Computed values

PET-MAD-S 1.6+D3(BJ) (machine-learned potential) predicts that CsNa2PSe4 (I-42m) has a bulk modulus of 23 GPa.